[RPBE] chlorine diffusion along the Σ=5 (001) twist boundary of face-centred cubic Cu (remark: the same calculation in r2SCAN missed its lab check; may depend on the cell's width): Cl interstitial(cy) migration barrier along [310] = 0.42 eV, Cl interstitial(cy) migration barrier along [-130] = 0.42 eV